formula & system & method & remark & result \\
\hline
amorphous In-Ga-Zn-O (In:Ga:Zn = 2:1:2) & O atom (bonded to 2 In and 2 Zn; 3.78 Å from the defect) at interstitial H (charge -1; as a hydroxyl; nearest metals In at 2.6 Å, In at 2.6 Å, Zn at 2.8 Å, In at 2.9 Å and Zn at 3.1 Å) & HSE06 on r²SCAN geometries & such values missed their lab check; a learned potential made the glass; it may ionize in a larger cell; metals trap two of the electrons, and in HSE06 such forms are almost never as stable as charge +1 & quadrupole coupling C_Q of ¹⁷O 1.76 MHz \\
amorphous indium-gallium oxide (3:1 In:Ga) & O atom (bonded to 3 In and 1 Ga; 2.64 Å from the defect) at interstitial H (charge -1; as H on metal; nearest metals Ga at 1.6 Å, Ga at 2.9 Å, In at 2.9 Å, In at 3.0 Å and Ga at 3.2 Å) & r2SCAN meta-GGA & such values missed their lab check; a learned potential made the glass; usually not the lowest form at this charge & quadrupole coupling C_Q of ¹⁷O 1.56 MHz; field-gradient asymmetry η 0.85 \\
amorphous In-Ga-Zn-O (In:Ga:Zn = 1:3:6) & O atom (bonded to 1 In, 1 Ga and 2 Zn; 2.76 Å from the defect) at an O vacancy holding two H (charge +2; as one H on metal and a hydroxyl; the missing O was bonded to 1 Ga and 3 Zn; nearest metals Ga at 1.6 Å, Zn at 2.1 Å, Zn at 2.1 Å, Zn at 2.6 Å and In at 3.4 Å) & r2SCAN meta-GGA & such values missed their lab check; a learned potential made the glass & quadrupole coupling C_Q of ¹⁷O -3.16 MHz; field-gradient asymmetry η 0.14 \\
amorphous indium-gallium oxide (1:2 In:Ga) & O atom (bonded to 2 In and 1 Ga; 2.74 Å from the defect) at interstitial H (charge -1; as a hydroxyl; nearest metals In at 2.5 Å, In at 2.5 Å, Ga at 2.5 Å, Ga at 2.6 Å and In at 2.6 Å) & HSE06 on r²SCAN geometries & such values missed their lab check; a learned potential made the glass; metals trap two of the electrons, and in HSE06 such forms are almost never as stable as charge +1 & quadrupole coupling C_Q of ¹⁷O 5.89 MHz \\
amorphous indium-zinc oxide (2:1 In:Zn) & O atom (bonded to 3 In; 2.58 Å from the defect) at interstitial H (charge -1; as H on metal; nearest metals Zn at 1.6 Å, Zn at 1.8 Å, Zn at 2.9 Å, In at 2.9 Å and In at 3.1 Å) & r2SCAN meta-GGA & such values missed their lab check; a learned potential made the glass; usually not the lowest form at this charge & quadrupole coupling C_Q of ¹⁷O 6.33 MHz; field-gradient asymmetry η 0.35 \\
amorphous indium-zinc oxide (1:2 In:Zn) & O atom (bonded to 2 In and 2 Zn; 3.99 Å from the defect) at interstitial H (charge +1; as a hydroxyl; nearest metals Zn at 2.5 Å, Zn at 2.5 Å, Zn at 2.7 Å, Zn at 2.7 Å and In at 2.8 Å) & LAK on r²SCAN geometries & such values missed their lab check; a learned potential made the glass & quadrupole coupling C_Q of ¹⁷O 2.42 MHz \\
amorphous In-Ga-Zn-O (In:Ga:Zn = 1:1:2) & O atom (bonded to 1 In, 1 Ga and 2 Zn; 2.45 Å from the defect) at two interstitial H from a split H2 (charge 0; as one H on metal and a hydroxyl; the metals nearest to either H are Zn at 1.6 Å, Zn at 2.5 Å, In at 2.6 Å, In at 2.6 Å and In at 2.8 Å) & r2SCAN meta-GGA & such values missed their lab check; a learned potential made the glass & quadrupole coupling C_Q of ¹⁷O -2.55 MHz; field-gradient asymmetry η 0.87 \\
amorphous In-Ga-Zn oxide (In:Ga:Zn = 3:2:1) & O atom (bonded to 2 In, 1 Ga and 1 Zn; 3.63 Å from the defect) at an O vacancy (charge 0; the missing O was bonded to 1 In, 2 Ga and 1 Zn; nearest metals Ga at 1.8 Å, In at 1.8 Å, Zn at 2.5 Å, Ga at 2.5 Å and Ga at 3.5 Å) & HSE06 on r²SCAN geometries & such values missed their lab check; a learned potential made the glass; the sign means little, as η is near 1 & quadrupole coupling C_Q of ¹⁷O 2.45 MHz \\
amorphous In-Ga-Zn-O (In:Ga:Zn = 3:1:1) & O atom (bonded to 3 In; 3.58 Å from the defect) at an O vacancy holding one H (charge -1; as H on metal; the missing O was bonded to 2 In and 2 Zn; nearest metals Zn at 1.7 Å, In at 2.2 Å, Zn at 2.3 Å, In at 2.6 Å and Zn at 3.7 Å) & LAK on r²SCAN geometries & such values missed their lab check; a learned potential made the glass; it may ionize in a larger cell; metals trap two of the electrons, and in HSE06 such forms are almost never as stable as charge +1 & quadrupole coupling C_Q of ¹⁷O 4.88 MHz \\
amorphous In-Ga-Zn-O (In:Ga:Zn = 1:4:1) & O atom (of a hydroxyl; neighbours Ga at 2.02 Å (which has 5 O), Zn at 2.04 Å (3 O), In at 2.29 Å (6 O); H at 0.974 Å; 0.97 Å from the defect) at interstitial H (charge -1; as a hydroxyl; nearest metals Zn at 2.3 Å, Ga at 2.3 Å, In at 2.5 Å, Ga at 2.8 Å and Ga at 3.0 Å) & LAK on r²SCAN geometries & such values missed their lab check; a learned potential made the glass; metals trap two of the electrons, and in HSE06 such forms are almost never as stable as charge +1 & quadrupole coupling C_Q of ¹⁷O -5.59 MHz; field-gradient asymmetry η 0.15 \\
amorphous In-Ga-Zn-O (In:Ga:Zn = 3:1:2) & O atom (bonded to 3 In and 1 Zn; 2.75 Å from the defect) at an O vacancy holding two H (charge 0; as two H on metals; the missing O was bonded to 4 In; nearest metals In at 2.1 Å, In at 2.2 Å, In at 2.5 Å, In at 2.5 Å and Ga at 3.6 Å) & LAK on r²SCAN geometries & such values missed their lab check; a learned potential made the glass & quadrupole coupling C_Q of ¹⁷O -1.96 MHz \\
amorphous indium-zinc oxide (5:1 In:Zn) & O atom (bonded to 2 In and 1 Zn at 1.90 to 2.10 Å), defect-free, quenched sample 7 & HSE06 on r²SCAN geometries & such values missed their lab check; a learned potential made the glass & quadrupole coupling C_Q of ¹⁷O 6.09 MHz \\
amorphous In-Ga-Zn-O (In:Ga:Zn = 1:2:1) & O atom (bonded to 2 In and 2 Ga; 2.67 Å from the defect) at interstitial H (charge -1; as a hydroxyl; nearest metals In at 2.6 Å, In at 2.6 Å, Ga at 2.7 Å, Ga at 2.8 Å and Ga at 3.0 Å) & LAK on r²SCAN geometries & such values missed their lab check; a learned potential made the glass; metals trap two of the electrons, and in HSE06 such forms are almost never as stable as charge +1; includes a lasting rearrangement of the glass & quadrupole coupling C_Q of ¹⁷O -3.79 MHz \\
amorphous In-Ga-Zn-O (In:Ga:Zn = 2:3:1) & O atom (bonded to 3 In and 1 Ga; 3.38 Å from the defect) at interstitial H (charge -1; as a hydroxyl; nearest metals Ga at 2.5 Å, In at 2.7 Å, In at 2.8 Å, In at 3.0 Å and Ga at 3.0 Å) & HSE06 on r²SCAN geometries & such values missed their lab check; a learned potential made the glass; it may ionize in a larger cell; metals trap two of the electrons, and in HSE06 such forms are almost never as stable as charge +1 & quadrupole coupling C_Q of ¹⁷O -3.54 MHz \\
amorphous Ga-Zn oxide (Ga:Zn = 1:5) & O atom (bonded to 4 Zn at 1.91 to 2.49 Å), defect-free, quenched sample 7 & r2SCAN meta-GGA & such values missed their lab check; a learned potential made the glass & quadrupole coupling C_Q of ¹⁷O -4.41 MHz; field-gradient asymmetry η 0.44 \\
amorphous gallium-zinc oxide (2:1 Ga:Zn) & O atom (bonded to 2 Ga and 1 Zn; 2.71 Å from the defect) at interstitial H (charge -1; as H on metal; nearest metals Zn at 1.6 Å, Ga at 1.9 Å, Ga at 2.9 Å, Ga at 2.9 Å and Ga at 3.0 Å) & LAK on r²SCAN geometries & such values missed their lab check; a learned potential made the glass; usually not the lowest form at this charge & quadrupole coupling C_Q of ¹⁷O 5.63 MHz \\